DFT results

According to LDA, PbB2ZrS6 (space group R-3) has a formation energy of -0.8 eV/atom.